Computed values

Crystal, Symmetry, Theory, Formation energy [eV per atom]
TiWO4, C2/m, r²SCAN, -2.69
La3Pd4Si4, Immm, r²SCAN, -0.98
BaSn2P2, R-3m, r²SCAN, -0.59
KAlAs2O7, P-1, r2SCAN+rVV10, -2.02
LiCaSb2, P4/nmm, r2SCAN+rVV10, -0.71
CuThCl, P-3m1, optB86b-vdW, -1.03
bismuth niobate (BiNbO4), Cmc21, HSE06, -2.12
V4WO13, Pm, r²SCAN, -2.41
PaRe2, Fd-3m, r²SCAN, -0.15
BiGaO3, P63, r²SCAN, -1.57
Sc2SCl2, P-3m1, r2SCAN+rVV10, -2.28
Ra4PtSe3, Pm-3m, r2SCAN+rVV10, -1.82
TiReO5(CN), Cm, r2SCAN+rVV10, -1.58
BiSbSe2S, Pnma, r2SCAN+rVV10, -0.37
Hf(BO3)F, Pmma, HSE06, -3.22
KCuZrS3, Cmcm, GGA-PBE, -1.29
Y4BCF4, P-3m1, r²SCAN, -2.56
Hg4ZrCl5, Cmmm, r2SCAN+rVV10, -1.16
NaCu4S4, P-3m1, r2SCAN+rVV10, -0.49
TiTaH4, Pmmn, r²SCAN, -0.35
ZrVGe, P4/nmm, r²SCAN, -0.76
Zn2OF2, R3m, rev-vdW-DF2, -1.91
LiBaBi2Br, P4/nmm, r2SCAN+rVV10, -1.17
RbBi2F7, Cmm2, PBE0, -2.57